First-principles data

| formula | symmetry | case | functional | result | measured |
|---|---|---|---|---|---|
| Sr8Bi5As | I-4 | - | DFT-PBEsol | net moment 0.00 μB per atom | - |
| Pt-Au-Sn compound Pt6AuSn | Fm-3m, #225 | - | DFT (r2SCAN) | energy of formation -0.16 eV per atom | - |
| GeSe2 | Fdd2 | - | r2SCAN+rVV10 | lattice thermal conductivity in its best direction at 300 K by the Boltzmann equation in r2SCAN 0.59 W/(m K) | - |
| K2AgP (potassium silver phosphide) | Cmcm, #63 | - | hybrid DFT (HSE06) | energy of formation -0.38 eV per atom | - |
| InWO4 (indium tungsten oxide) | Cmmm, #65 | - | DFT (r2SCAN) | calculated band gap 0.81 eV | - |
| HfB (hafnium monoboride) | Cmcm, #63 | - | DFT (r2SCAN) | calculated band gap 0.00 eV | HfB (cubic, Fm-3m): band gap = 0 eV (a metal, no gap) |
| Rb2TeS4 | C2/m | - | hybrid DFT (HSE06) | energy of formation -0.66 eV per atom | - |
| Sr-Zn-Sn compound SrZnSn | P6_3/mmc, #194 | - | DFT (r2SCAN) | energy of formation -0.62 eV per atom | - |
| LaHg2Bi | P4/mmm | gap: HSE06, wavelength: 248, period: 100, width: 30, height: 150 | Meep, on PBEsol | wire-grid extinction ratio at 248 nm 21.4 dB; wire-grid transmittance at 248 nm 46 % | - |
| Ba3Ga4O9 (barium gallium oxide) | P-1, #2 | - | r2SCAN+rVV10 | volume 16.5 Å³ per atom | - |
| MgMnTiO4 (magnesium manganese titanium oxide) | Imma, #74 | - | DFT (r2SCAN) | density 4.06 g/cm³; energy above competing phases 70 meV/atom; cohesive energy 5.80 eV/atom | - |
| Pa-Zr compound PaZr | Pmmn, #59 | - | DFT (r2SCAN) | volume 23.9 Å³ per atom | - |